Computed values

According to DFT (PBE), Fe3Co2Pt in Imma has a formation energy per atom of -0.06 eV/atom.

At the DFT (PBEsol) level, Sr2BN2Br in #166 (-3% biaxial strain in the (0001) plane) shows a V/N of 20.5 Å^3/atom.

According to PET-OMAD-S (machine-learned potential), Al12Sb3PAs8 in #8 (+1% biaxial strain in the (001) plane) has a V/N of 24.4 Å^3/atom.

According to DFT (PBEsol), LiNbO2 in P63/mmc (-1% biaxial strain in the (11-20) plane) (remark: without LO-TO splitting) has a highest phonon wavenumber at q = 0 (without LO–TO splitting) of 713 cm^-1.

At the RPBE level, AuBSi in #194 shows a computed electronic band gap of 0.00 eV.

At the AM05 level, TaSiC2 in #156 shows a computed electronic band gap of 0.00 eV.

According to DFT (PBE), ZrTi3Se8 in #115 has an average DOS within approximately ±0.4 eV of the Fermi level of 0.371 states/eV per atom.

According to DFT-LDA, HfTi2VO8 in #3 (+2% uniaxial strain along [010]) (remark: doubtful) has an average DOS within approximately ±0.4 eV of the Fermi level of 0.278 states/eV per atom and a spin polarization ratio near the Fermi energy of 79.52 %.

At the DFT (PBE) level, CaSc2NbO6 in #155 shows a cell length a of 5.647 Å, a cell parameter along the c axis of 13.82 Å, a mass density of 4.161 g/cm³ and a mean NN distance of 2.000 Å.

According to DFT (PBE), Sn3Pb3Si2 in P3m1 has a V/N of 34.7 Å^3/atom.

At the r2SCAN meta-GGA level, TaWMo2 in P2/m (+2% biaxial strain in the (001) plane) (remark: doubtful) shows a strain energy per atom of 16.72 meV per atom.

According to DFT (PBE), lithium osmate (LiOsO3) in #167 (-1.5% biaxial strain in the (10-10) plane) has a V/N of 9.9 Å^3/atom.

At the SevenNet-l3i5 (machine-learned potential) level, Cu2HgHfS4 in #121 shows a VRH shear modulus G of 14.49 GPa, a Young's modulus E in the Hill approximation of 40.26 GPa, a C11 of 69.41 GPa, a C12 of 58.78 GPa, a C13 of 53.84 GPa and a C33 of 75.08 GPa.

At the PET-OMat-S (machine-learned potential) level, MgNiTi2O6 in #146 (at 2.5 GPa) shows a V/N of 10.3 Å^3/atom.

According to HSE06 hybrid DFT, geikielite (magnesium titanate) has a computed direct band gap of 5.159 eV. As measured, MgTiO3 (R-3) has a band gap of 3.7 eV (geikielite).

At the DFT (PBE) level, TiWCN in R3m (at 3 GPa) shows an average DOS within approximately ±0.2 eV of the Fermi level of 0.335 states/eV per atom and a Fermi-surface average of vF of 6.188 10⁵ m/s.